Computed values

Within r²SCAN ΔSCF on r²SCAN+rVV10 geometries, a surface Zr atom (bonded to 5 O, and to Cl of the adsorbate; 0.8 Å below the adsorbate-free surface's top heavy atom) beside the adsorbed product of the step TiCl3* → TiCl2* + Cl* (earlier: TiCl4 dissociates at its bond to Cl) on bare monoclinic ZrO2(-111) (coverage 0.75 per nm²) (remark: its lab check passed, but had no case like this; the product may have lower forms; less sure for a transition metal in a compound) is found to have a ΔBE(Zr 3d5/2) vs. the substrate peak of 0.04 eV, a Zr 3d5/2 XPS shift due to initial-state effects, measured from the substrate's own peak of -0.11 eV and a screening component of the substrate-referenced zirconium 3d5/2 binding-energy shift of 0.15 eV.